A surface Hf atom (bonded to 5 O, and to O of the adsorbate; 1.9 Å below the adsorbate-free surface's top heavy atom) beside reacted EtOH (split into C2H5O (on Hf) and H (on O)) on clean amorphous HfO2 (coverage = 0.84/nm2) was studied in r2SCAN ΔSCF on r2SCAN+rVV10 geometries (remark: its lab check passed, but had no case like this; one small patch, and a learned potential made the glass; other products may be lower; less sure for a transition metal in a compound), where its EB(Hf 4f7/2) − EB(substrate Hf 4f7/2) equals -0.19 eV, its Hf 4f7/2 XPS shift due to initial-state effects, measured from the substrate's own peak equals -0.27 eV and its Hf 4f7/2 final-state shift vs. the substrate line equals 0.08 eV.
gaseous SnH2(CO) (name: carbonyldihydridotin) was studied in binary-encounter-Bethe (BEB) theory on G0W0 levels//ωB97X-D3(BJ) (remark: not checked against measurements), where its total ionisation cross section σ_ion for 70 eV electrons equals 8.37 Å², its total ionisation cross section σ_ion for 100 eV electrons equals 7.83 Å², its total ionisation cross section σ_ion for 200 eV electrons equals 5.92 Å², its total ionisation cross section σ_ion for 500 eV electrons equals 3.38 Å² and its total ionisation cross section σ_ion for 1000 eV electrons equals 2.03 Å².
Within r2SCAN on r2SCAN+rVV10 geometries, a surface Ta atom (bonded to 5 N, and to 2 F and W of the adsorbate; level with the adsorbate-free surface's top heavy atom) beside intact adsorbed WF6 on clean c-TaN(100) with a distorted structure (coverage = 0.65/nm2) (remark: the thin slab distorts; the surface is metastable, as it has a lower form; a lower magnetic state wasn't used; a bond of the surface opens) is found to have a ground-state partial charge on Ta from Bader analysis of 2.14 e and a Q_Bader of Ta (final state, incl. core-hole charge) of 1.73 e.
Within PBE0-D3(BJ)/SMD//B3LYP-D4, the aqueous oxidation of the In-P bond of In(OH)2(H2O)-PH2 (a cluster model of InP) by H2O2 (4 further explicit waters, etchant at 1 mol/L, multistep oxidation) (remark: this method missed its lab check; B3LYP-D4 and ωB97M-V disagree, so the saddle may be misplaced; the metal has fewer neighbors than in many solids, so may react far more easily than its film; the metal may hold too few waters; ωB97M-V's barriers on metals are below measured ones) is found to have a ΔG‡ at 25 °C (maximum rise in G from the reactants or any prior minimum) of 97.3 kJ mol⁻¹ and a log10 of the per-bond transition state theory rate in s⁻¹ at 25 °C in 1 M etchant of -4.3.
Within r2SCAN+rVV10, ZnO:Li,In (25 and 25 cat%, respectively), layered hexagonal structure with the layers fixed flat (zero stress, one Zn24Li12In12O48 special quasirandom structure (SQS)) (remark: not checked against measurements) is found to have a unit-cell parameter a of 3.492 Å and a unit-cell parameter c of 4.454 Å.
The reaction La* + 3 F* + PEt3(g) → La vacancy + LaF3(PEt3)(g) at a top La atom (originally bonded to 9 F) on LaF3(0001) slab (periodic surface cell, 1.33 nm² in area) was studied in RPBE//r2SCAN+rVV10 (remark: not checked against measurements), where its overall energy of reaction per atom etched equals 2.34 eV.
Within ωB97M-V/SMD//B3LYP-D4, SiH2(GeH3)-GeH3 + NH4⁺/F⁻ (aqueous Si–Ge cleavage, SiGe cluster model) (associative route in 1 M pre-associated etchant with 3 extra explicit solvent waters) (remark: this method missed its lab check; the change with temperature is unreliable; ωB97M-V's barriers for Ge and SiGe are far above those from measured etch rates) is found to have a ΔG‡ at 80 °C (maximum rise in G from the reactants or any prior minimum) of 95.9 kJ mol⁻¹ and a log10 of the reaction rate per bond in 1/s from the Eyring equation at 80 °C with the preassociated etchant complex at 1 M of -1.3.
Within r²SCAN, an H atom (of a hydroxyl; nearest O at 0.968 and 2.75 Å; its O has Zn at 2.20 Å (which has 4 O), In at 2.24 Å (6 O), In at 2.26 Å (5 O)) at interstitial H (charge -1; as a hydroxyl; nearest metals In at 2.6 Å, Zn at 2.6 Å, In at 2.7 Å, Ga at 2.8 Å and Ga at 3.0 Å) in amorphous indium gallium zinc oxide with an atomic ratio of In:Ga:Zn = 3:2:1 (remark: such values missed their lab check, which had only other elements; a learned potential made the glass; it may ionize in a larger cell; metals trap two of the electrons, and in HSE06 such forms are almost never as stable as charge +1) is found to have a ²H C_Q of 0.302 MHz and an electric field gradient asymmetry parameter of 0.04.
antipolar orthorhombic Pbca ZrO2 with an uncompensated oxygen-vacancy concentration of 3.12% of O sites (coherent with the polar phase's (111) plane at +2% biaxial strain, in its own energetically preferred orientation, Zr32O62 simulation cell) was studied in r2SCAN+rVV10 (remark: not checked against measurements), where its calculated VBM–CBM gap (counting any defect levels) equals 1.31 eV.
Within r²SCAN, an H atom (of a hydroxyl; nearest O at 0.988 and 1.75 Å; its O has In at 2.21 Å (which has 5 O), In at 2.30 Å (5 O), In at 2.37 Å (6 O)) at interstitial H (charge -1; as a hydroxyl; nearest metals In at 2.3 Å, In at 2.6 Å, In at 2.7 Å, In at 2.9 Å and In at 3.0 Å) in amorphous In2O3 (a-In2O3) (remark: such values missed their lab check, which had only other elements; a learned potential made the glass; metals trap two of the electrons, and in HSE06 such forms are almost never as stable as charge +1; includes a lasting rearrangement of the glass) is found to have a ²H C_Q of 0.219 MHz and an electric field gradient asymmetry parameter of 0.07.
Cl interstitial in amorphous In-Ga-Zn-O (In:Ga:Zn = 1:4:1) (site where the -1 charge state is a chloride anion, Cl coordinated to one Zn at 2.43 Å and two In at 2.83 and 3.00 Å, EF at the conduction band edge, with respect to 1/2 Cl2) was studied in r²SCAN (remark: a learned potential made the glass; not checked against measurements; one site in one model), where its formation energy in charge state -1 equals -0.71 eV.
Within r²SCAN, a Ga dangling bond (backed by two Sb and one O) near the interface of Al2O3 on Ga-terminated GaSb(001) (0.2 Å into the GaSb from interface 1, the upper cation-terminated (001) face of GaSb against Al2O3, total charge 0, reaction: Ga• + HF → Ga-F + H) (remark: one path at one site in one model; the released atom ends up bonded, not free; an end point may not be fully relaxed; the path dips below its end; the products have a lower arrangement; not checked against measurements) is found to have an EFS relative to neutral DB + HF(g) of -0.43 eV.
CH2CHCHCH2* → CH2CHCHCH* + H* on the Si-terminated (10-11) surface of hexagonal MoSi2 was studied in harmonic transition-state theory on RPBE//rev-vdW-DF2, where its 200 °C forward rate constant, log10(k/s⁻¹) equals 4.3, its 300 °C forward rate constant, log10(k/s⁻¹) equals 5.6, its 400 °C forward rate constant, log10(k/s⁻¹) equals 6.6, its log10 of the site-normalized backward rate constant in s⁻¹ at unit coverages, 300 °C equals 6.8 and its log10 of the reactive uptake coefficient per gas-surface collision at T = 300 °C equals -8.0.
Within HSE06, a vacancy on the oxygen sublattice paired with yttrium substituting for aluminum in sapphire (Al2O3) (spin magnetic moments of 0 and 1 μB in charge states +2 and +1, respectively, metastable in charge state +2) (remark: such barriers missed their lab check, and real ones can be far lower) is found to have a classical barrier for electron capture at charge state +2 (configuration-coordinate diagram) of 2.47 eV, a non-radiative electron-capture barrier by Marcus theory, starting from charge state +2 of 2.14 eV, a classical hole-capture energy barrier from the crossing of the configuration-coordinate curves, initial charge +1 of 0.72 eV and a nonradiative hole capture barrier in the Marcus approximation, charge state +1 before capture of 0.66 eV.
Within r²SCAN, a Ga vacancy with added 3 H near the interface of amorphous Al2O3 on amorphous InGaZnO4 (2.2 Å into the amorphous InGaZnO4 from interface 1) (remark: one site in one model; an unsure charge correction; the passivant doesn't stay bonded at the defect; the defect moves or rebonds away from this site; its depth differs with its charge; includes a wider rearrangement of the stack; not checked against measurements) is found to have a dissociation energy into 3 separate interstitial H atoms 4.7 Å into amorphous InGaZnO4 (positive if bound), Fermi level at midgap in amorphous InGaZnO4 of 0.83 eV and a binding energy relative to 3 separated H interstitials 4.7 Å deep in amorphous InGaZnO4 (positive for binding), with the Fermi level at the a-InGaZnO4 CBM of 1.28 eV.
Within r2SCAN ΔSCF on r2SCAN+rVV10 geometries, an F atom (bonded to W; one of 6 alike) of intact adsorbed WF6 on AlN (10-10) face with all top aluminum sites singly occupied by NH2 and all top nitrogen sites singly occupied by hydrogen (coverage = 1.08/nm2) (remark: its lab check passed, but had no case like this; at best metastable, as a reacted form is lower; a bond of the surface opens) is found to have a binding energy Eb of the fluorine 1s level with respect to the vacuum level of the surface without adsorbates (calibrated to one measured line) of 688.39 eV.